decomposition step of surface-bound cyclic CCHCH(O)CHCH to cyclic CCCH(O)CHCH plus adsorbed H on Mo(321); harmonic transition-state theory on RPBE//rev-vdW-DF2; log₁₀ of the forward rate constant kf (s⁻¹) at 200 °C: 12.5; log₁₀ of the forward rate constant kf (s⁻¹) at 300 °C: 12.7; log₁₀ of the forward rate constant kf (s⁻¹) at 400 °C: 12.8; log₁₀(k_−1/s⁻¹), reverse step, per site with θ = 1 for each reacting adsorbate, T = 300 °C: 2.9
surface reaction CCHCHO_ads → CCHCO_ads + H_ads on single-crystal Ru(0001); harmonic transition-state theory on RPBE//rev-vdW-DF2; log₁₀ of the forward rate constant kf (s⁻¹) at 200 °C: 8.9; log₁₀ of the forward rate constant kf (s⁻¹) at 300 °C: 9.6; log₁₀ of the forward rate constant kf (s⁻¹) at 400 °C: 10.1; log₁₀(k_−1/s⁻¹), reverse step, per site with θ = 1 for each reacting adsorbate, T = 300 °C: 8.4
CCN* → CN* + C* on Rh(211); harmonic transition-state theory on rev-vdW-DF2 (remark: this method missed its lab check on barriers); log₁₀ of the forward rate constant kf (s⁻¹) at 200 °C: 4.8; log₁₀ of the forward rate constant kf (s⁻¹) at 300 °C: 6.2; log₁₀ of the forward rate constant kf (s⁻¹) at 400 °C: 7.2; log₁₀(k_−1/s⁻¹), reverse step, per site with θ = 1 for each reacting adsorbate, T = 300 °C: -3.5
the reaction CCHC* → CHC* + C* on Ir(211); harmonic transition-state theory on RPBE//rev-vdW-DF2; log₁₀ of the forward rate constant kf (s⁻¹) at 200 °C: 1.5; log₁₀ of the forward rate constant kf (s⁻¹) at 300 °C: 3.6; log₁₀ of the forward rate constant kf (s⁻¹) at 400 °C: 5.0; log₁₀(k_−1/s⁻¹), reverse step, per site with θ = 1 for each reacting adsorbate, T = 300 °C: -0.8
Co(CH3NC(CH3)NCH2)(Me-amd)* → Co(Me-amd)* + CH3NC(CH3)NCH2* on the Co/Si-terminated CoSi(100) surface, Me-amd: N,N'-dimethylacetamidinate; harmonic transition-state theory on RPBE//rev-vdW-DF2 (remark: no saddle, and the path may rise further); log₁₀ of the forward rate constant kf (s⁻¹) at 200 °C: 10.6; log₁₀ of the forward rate constant kf (s⁻¹) at 300 °C: 11.0; log₁₀ of the forward rate constant kf (s⁻¹) at 400 °C: 11.2; log₁₀(k_−1/s⁻¹), reverse step, per site with θ = 1 for each reacting adsorbate, T = 300 °C: 7.4
SiH3SiHSiH3* dissociation into SiH3SiH* and SiH3* on the Co/Si-terminated CoSi2(110) surface; harmonic transition-state theory on rev-vdW-DF2 (remark: this method missed its lab check on barriers; an adsorbate has partly split; the barrier may be far too high, as the path may not begin at the reactant's lowest pose; no saddle, as the path falls straight to the products); log₁₀ of the forward rate constant kf (s⁻¹) at 200 °C: 5.8; log₁₀ of the forward rate constant kf (s⁻¹) at 300 °C: 7.2; log₁₀ of the forward rate constant kf (s⁻¹) at 400 °C: 8.1
the reaction CoF2* → CoF* + F* on Co(0001); harmonic transition-state theory on r²SCAN+rVV10//rev-vdW-DF2 (remark: the same calculation in rev-vdW-DF2 missed its lab check on barriers); log₁₀ of the forward rate constant kf (s⁻¹) at 200 °C: 11.2; log₁₀ of the forward rate constant kf (s⁻¹) at 300 °C: 11.6; log₁₀ of the forward rate constant kf (s⁻¹) at 400 °C: 11.9; log₁₀(k_−1/s⁻¹), reverse step, per site with θ = 1 for each reacting adsorbate, T = 300 °C: 8.7
dissociation step *CCCCC → *CCCC + *C on the (110) facet of NiAl terminated by both Al and Ni; harmonic transition-state theory on optB88-vdW//rev-vdW-DF2 (remark: the same calculation in rev-vdW-DF2 missed its lab check on barriers); log₁₀ of the forward rate constant kf (s⁻¹) at 200 °C: -3.7; log₁₀ of the forward rate constant kf (s⁻¹) at 300 °C: -0.9; log₁₀ of the forward rate constant kf (s⁻¹) at 400 °C: 1.2; log₁₀(k_−1/s⁻¹), reverse step, per site with θ = 1 for each reacting adsorbate, T = 300 °C: 2.7
IrI3(ads) → IrI2(ads) + I(ads) on Si-terminated IrSi(011) (axes b < a < c); harmonic transition-state theory on RPBE//rev-vdW-DF2; log₁₀ of the forward rate constant kf (s⁻¹) at 200 °C: 9.5; log₁₀ of the forward rate constant kf (s⁻¹) at 300 °C: 10.0; log₁₀ of the forward rate constant kf (s⁻¹) at 400 °C: 10.3; log₁₀(k_−1/s⁻¹), reverse step, per site with θ = 1 for each reacting adsorbate, T = 300 °C: 5.2
the reaction AlClI2* → AlClI* + I* on Al/Ir-terminated IrAl(110); harmonic transition-state theory on RPBE//rev-vdW-DF2; log₁₀ of the forward rate constant kf (s⁻¹) at 200 °C: 11.7; log₁₀ of the forward rate constant kf (s⁻¹) at 300 °C: 11.8; log₁₀ of the forward rate constant kf (s⁻¹) at 400 °C: 11.9; log₁₀(k_−1/s⁻¹), reverse step, per site with θ = 1 for each reacting adsorbate, T = 300 °C: 11.3; log10 of the reaction probability per incident gas molecule at 300 °C: 0.0
the reaction SiH4* → SiH3* + H* on Si-terminated tetragonal MoSi2(112) precovered with 4.0 N(CH3)2 per nm², 1.24 nm² cell; harmonic transition-state theory on RPBE//rev-vdW-DF2 (remark: the saddle has no imaginary mode on a rigid slab; the reactant is unbound in this method, so this means little); log₁₀ of the forward rate constant kf (s⁻¹) at 200 °C: -5.3; log₁₀ of the forward rate constant kf (s⁻¹) at 300 °C: -2.6; log₁₀ of the forward rate constant kf (s⁻¹) at 400 °C: -0.6
the reaction Al(CH3CH(CH3)O)(N(CH3)2)2* → Al(CH3CH(CH3)O)(N(CH3)2)* + N(CH3)2* on Al-terminated Al3Ti(110); harmonic transition-state theory on rev-vdW-DF2 (remark: this method missed its lab check on barriers); log₁₀ of the forward rate constant kf (s⁻¹) at 200 °C: 7.2; log₁₀ of the forward rate constant kf (s⁻¹) at 300 °C: 8.4; log₁₀ of the forward rate constant kf (s⁻¹) at 400 °C: 9.2; log₁₀(k_−1/s⁻¹), reverse step, per site with θ = 1 for each reacting adsorbate, T = 300 °C: 6.4; log10 of the reaction probability per incident gas molecule at 300 °C: 0.0
the reaction CH2N* → HCN* + H* on Si-terminated ZrSi2(021) (axes c < a < b); harmonic transition-state theory on RPBE//rev-vdW-DF2; log₁₀ of the forward rate constant kf (s⁻¹) at 200 °C: 0.8; log₁₀ of the forward rate constant kf (s⁻¹) at 300 °C: 2.9; log₁₀ of the forward rate constant kf (s⁻¹) at 400 °C: 4.4; log₁₀(k_−1/s⁻¹), reverse step, per site with θ = 1 for each reacting adsorbate, T = 300 °C: 4.8
reaction Al(hfac)I* → Al(hfac)* + I* on Al-terminated θ-CuAl2(001), hfac: hexafluoroacetylacetonate; harmonic transition-state theory on rev-vdW-DF2 (remark: this method missed its lab check on barriers); log₁₀ of the forward rate constant kf (s⁻¹) at 200 °C: 6.1; log₁₀ of the forward rate constant kf (s⁻¹) at 300 °C: 7.4; log₁₀ of the forward rate constant kf (s⁻¹) at 400 °C: 8.2; log₁₀(k_−1/s⁻¹), reverse step, per site with θ = 1 for each reacting adsorbate, T = 300 °C: 12.0
the reaction Ta((CH3)3CN)(N(CH3)2)3* → Ta((CH3)3CN)(CH3NCH2)(N(CH3)2)2* + H* on Al-terminated Al3Ta(110) precovered with 15.1 H per nm², 1.86 nm² cell; harmonic transition-state theory on optB88-vdW//rev-vdW-DF2 (remark: the same calculation in rev-vdW-DF2 missed its lab check on clean surfaces' barriers; may be too fast, as any rise to the separated fragments isn't counted); log₁₀ of the forward rate constant kf (s⁻¹) at 200 °C: -4.0; log₁₀ of the forward rate constant kf (s⁻¹) at 300 °C: -1.0; log₁₀ of the forward rate constant kf (s⁻¹) at 400 °C: 1.0; decadic logarithm of the reactive sticking coefficient at 300 °C in the absence of blocking by the layer: -10.2
reaction C2* → 2 C* on Si-terminated C54-TiSi2(111); harmonic transition-state theory on optB88-vdW//rev-vdW-DF2 (remark: the same calculation in rev-vdW-DF2 missed its lab check on barriers); log₁₀ of the forward rate constant kf (s⁻¹) at 200 °C: 3.1; log₁₀ of the forward rate constant kf (s⁻¹) at 300 °C: 4.9; log₁₀ of the forward rate constant kf (s⁻¹) at 400 °C: 6.1